Calculated properties

At the transition-state theory on optB88-vdW//r²SCAN+rVV10 (no better than guessing on published processes) level, the initial uptake of tetrakis(dimethylamido)hafnium after the inhibitor acetic acid (100 Pa; a layer with a one-molecule gap in each cell wherever it stays) on bare W(110) vs. amorphous Si3N4, NH2 and NH densities 4.3 and 4.3 nm⁻² (precursor pressure of 10 Pa) (remark: r2SCAN+rVV10 missed its lab check on sticking probabilities; first steps on ideal surfaces, not a film's selectivity; one patch of a glass that a learned potential made; the slab has a lower form; this approach missed its lab check on selectivity; uptake on Si3N4 may be too low; uptake on W(110) is rough) shows a lg of the substrate-to-substrate uptake rate ratio, W(110) divided by Si3N4, T = 150 °C of -20.0, a lg of the substrate-to-substrate uptake rate ratio, W(110) divided by Si3N4, T = 250 °C of -16.6 and a lg of the substrate-to-substrate uptake rate ratio, W(110) divided by Si3N4, T = 350 °C of -14.2.